Calculated properties

- Sc₂Rh₆B (#225), (111) facet, d_slab = 9.1 Å: r²SCAN mean distance to the closest neighbouring atom 2.205 Å, slab thickness between the outermost nuclei 6.850 Å, shortest nearest-neighbor distance 2.030 Å
- CsTeSe₃ (#14), (001) facet, d_slab = 19.6 Å: HSE06 mean distance to the closest neighbouring atom 2.650 Å, slab thickness between the outermost nuclei 18.94 Å, shortest nearest-neighbor distance 2.348 Å
- Rb₄KF₅ (#139), (100) facet, d_slab = 7.9 Å: HSE06 mean distance to the closest neighbouring atom 2.671 Å, slab thickness between the outermost nuclei 6.011 Å, shortest nearest-neighbor distance 2.589 Å
- MgCoGa₂ (#14), (010) facet, d_slab = 7.1 Å: r²SCAN mean distance to the closest neighbouring atom 2.416 Å, slab thickness between the outermost nuclei 6.828 Å, shortest nearest-neighbor distance 2.273 Å
- Pt2ZnGa2 (P4/mbm), (100) surface, 3.5 Å film: r²SCAN mean distance to the closest neighbouring atom 2.440 Å, slab thickness between the outermost nuclei 2.321 Å, shortest nearest-neighbor distance 2.375 Å
- Cd2HgS3 (Cmc21), (100) surface, 12.4 Å film: HSE06 mean distance to the closest neighbouring atom 2.502 Å, slab thickness between the outermost nuclei 10.79 Å, shortest nearest-neighbor distance 2.462 Å
- Mg₂Pd₃Sn (#164), (101̄0) facet, d_slab = 15.6 Å: r²SCAN mean distance to the closest neighbouring atom 2.691 Å, slab thickness between the outermost nuclei 14.23 Å, shortest nearest-neighbor distance 2.564 Å
- TiTa2Ru4Al (R-3m), (11-20) surface, 10.9 Å film: r²SCAN mean distance to the closest neighbouring atom 2.596 Å, slab thickness between the outermost nuclei 8.962 Å, shortest nearest-neighbor distance 2.494 Å
- SnSe (I4/mmm), (110) surface, 6.0 Å film: r²SCAN mean distance to the closest neighbouring atom 2.722 Å, slab thickness between the outermost nuclei 2.777 Å, shortest nearest-neighbor distance 2.722 Å
- YbAl2Si2 (P-3m1), (11-20) surface, 16.5 Å film: r²SCAN mean distance to the closest neighbouring atom 2.570 Å, slab thickness between the outermost nuclei 14.77 Å, shortest nearest-neighbor distance 2.446 Å
- K₂N₂F (#12), (010) facet, d_slab = 7.6 Å: r²SCAN mean distance to the closest neighbouring atom 2.007 Å, slab thickness between the outermost nuclei 5.909 Å, shortest nearest-neighbor distance 1.147 Å
- Ti₃Zn₂O (#213), (001) facet, d_slab = 10.1 Å: r²SCAN mean distance to the closest neighbouring atom 2.186 Å, slab thickness between the outermost nuclei 9.374 Å, shortest nearest-neighbor distance 1.902 Å
- alpha-FeSi₂, (101) facet, d_slab = 4.8 Å: r²SCAN mean distance to the closest neighbouring atom 2.289 Å, slab thickness between the outermost nuclei 2.546 Å, shortest nearest-neighbor distance 2.288 Å
- SrAgCu (#119), (100) facet, d_slab = 4.3 Å: r²SCAN mean distance to the closest neighbouring atom 2.691 Å, slab thickness between the outermost nuclei 2.856 Å, shortest nearest-neighbor distance 2.357 Å
- In₂Sb₄Se₄Te₅ (#8), two-dimensional (2D) nanosheet, 1L nanosheet: r²SCAN+D3(BJ) mean distance to the closest neighbouring atom 2.849 Å, distance between the outermost atomic planes 7.171 Å, lattice constant a 4.133 Å, cell parameter along the b axis 21.70 Å
- SrAs (#71), (100) facet, d_slab = 9.1 Å: r²SCAN mean distance to the closest neighbouring atom 2.767 Å, slab thickness between the outermost nuclei 6.649 Å, shortest nearest-neighbor distance 2.455 Å
- Mn4RhCo3 (I4/mmm), (100) surface, 8.1 Å film: r²SCAN mean distance to the closest neighbouring atom 2.478 Å, slab thickness between the outermost nuclei 6.339 Å, shortest nearest-neighbor distance 2.442 Å
- CdTe (Pbca), (001) surface, 8.0 Å film: HSE06 mean distance to the closest neighbouring atom 2.755 Å, slab thickness between the outermost nuclei 6.279 Å, shortest nearest-neighbor distance 2.731 Å
- K₂TlBr₃ (#71), (001) facet, d_slab = 13.9 Å: HSE06 mean distance to the closest neighbouring atom 3.258 Å, slab thickness between the outermost nuclei 11.88 Å, shortest nearest-neighbor distance 3.199 Å
- In₂AlSb₃ (#44), (010) facet, d_slab = 6.8 Å: r²SCAN mean distance to the closest neighbouring atom 2.753 Å, slab thickness between the outermost nuclei 4.918 Å, shortest nearest-neighbor distance 2.719 Å
- PdBiAs (#198), (001) facet, d_slab = 9.5 Å: r²SCAN mean distance to the closest neighbouring atom 2.554 Å, slab thickness between the outermost nuclei 7.822 Å, shortest nearest-neighbor distance 2.436 Å
- Hf₂N (#58), (001) facet, d_slab = 4.8 Å: r²SCAN mean distance to the closest neighbouring atom 2.112 Å, slab thickness between the outermost nuclei 3.087 Å, shortest nearest-neighbor distance 2.060 Å
- Sc₅SnBi₄ (#87), (110) facet, d_slab = 13.2 Å: r²SCAN mean distance to the closest neighbouring atom 2.912 Å, slab thickness between the outermost nuclei 12.39 Å, shortest nearest-neighbor distance 2.824 Å
- Y₃Si, (010)-cut slab, ≈14 Å thick, Y → Lu substitution at the outermost Y sites: PBEsol mean distance to the closest neighbouring atom 2.878 Å, distance between the outermost atomic planes 12.15 Å, distance from a substituted site to the nearest host atom in the film 2.800 Å